Simulation summary

At the DFT-r2SCAN level, Ge2Pt2Ru5Si2 [P3m1] (external pressure of 5 GPa) shows a change in volume of -2.220 %.
At the DFT-PBEsol level, CdPbSe4Sn2 [Cmmm] shows a lowest optical phonon at the zone centre (negative if imaginary) of 37.08 cm⁻¹.
According to DFT-PBEsol, Nb4P5 [I4/m] has a volume of 16.5 Å³/atom.
According to DFT-HSE06, AsF5Fr2O [I4mm] (external pressure of 3 GPa) has a computed band gap of 5.24 eV.
At the PET-OMat-S (machine-learned potential) level, Fe2Mn2Ni3Pt [I4mm] shows a lowest optical phonon at the zone centre (negative if imaginary) of 111.8 cm⁻¹.
According to DFT-PBEsol, Ga2MnNiZn4 [P4/mmm] (remark: not the ground state; without LO-TO splitting) has a highest zone-center phonon of 227 cm-1.
At the DFT-PBEsol level, Ta4VC4 [I4/m] shows a computed band gap of 0.00 eV.
At the DFT-PBEsol level, Hf5Pt3 [P-4m2] shows a density of states within about 0.2 eV of the Fermi level of 0.683 states/eV per atom.
At the DFT-PBEsol level, barium iron tantalate [P4/mmm] (P4/mmm-ordered, unlike-pair fraction 33%) shows a volume of 13.3 Å³/atom.
At the DFT-HSE06 level, NiPdSn [P4/nmm] (remark: doubtful: it includes the strain energy of another functional's geometry) shows a formation energy of -0.44 eV/atom.
At the BEEF-vdW level, hexagonal disodium carbonate shows a computed band gap of 3.35 eV.
According to DFT-PBEsol, CuMg2O6Rh [R3] has a volume of 9.9 Å³/atom.
According to DFT-PBEsol, Au3CuIr4Ni2Pt6 [P1] (external pressure of 3 GPa) has a computed band gap of 0.00 eV.
According to DFT-HSE06, NiAs-type titanium(II) telluride has a computed band gap of 0.00 eV.
At the v2-sregTM level, AgNi [P4/mmm] shows a magnetic moment of 0.17 μB/atom.
At the DFT-r2SCAN level, As4CdGe2Mg [P1] shows an electron effective mass of 0.06 m_e.
According to GW (G0W0@HSE06), BeCd3SeTe3 [P3m1] has a computed band gap of 1.82 eV.
At the PET-MAD-S 1.6+D3(BJ) (machine-learned potential) level, Hf2Pt2S3Se5 [P3m1] shows a bulk modulus of 40 GPa.
At the DFT-PBEsol level, hexagonal Laves phase Mn2Co3Ge [P63/mmc] (-1.5% biaxial strain in the (11-20) plane) shows a density of states within about 0.4 eV of the Fermi level of 1.183 states/eV per atom, a spin polarisation near the Fermi level of -29.53 %, a largest spin moment on one atom of 3.280 μB, an energy relative to the unstrained cell of 3.773 meV/atom and a mean in-plane stress, positive in tension of -4.033 GPa.
According to HISS, Al3GaMn3O12Y [R-3] (ferromagnetic alignment) has a computed band gap of 5.40 eV.
According to optPBE-vdW, CoFe3Ni2Pt2 [Pmmm] has a density of states within about 0.2 eV of the Fermi level of 0.760 states/eV per atom, a spin polarisation near the Fermi level of -38.25 % and a largest spin moment on one atom of 2.774 μB.
According to DFT-PBEsol, wurtzite indium monophosphide [P63mc] has a lowest optical phonon at the zone centre (negative if imaginary) of 52.01 cm⁻¹.
According to r²SCAN+D3(BJ)-ATM, Al2Ga2N7Sc3 [R3m] has a volume of 9.8 Å³/atom.
At the MACE-MPA-0 (machine-learned potential) level, CoNb2Ta5 [Imm2] shows a formation energy of -0.02 eV/atom.